Calculated properties

compound  space group  method  remark  heat of formation [eV/atom]  measured
tin sulfide SnS  P21/m  rev-vdW-DF2  -  -0.59  SnS (Pnma): formation enthalpy -100 kJ/mol (298 K)
SnCoRhSrSi  Imm2  vdW-DF2  -  -0.48  -
intermetallic Ti7Sn  I4/mmm  PBEsol  -  -0.11  -
intermetallic NiCu5  R32  optB88-vdW  doubtful: it includes the strain energy of another functional's geometry  0.02  -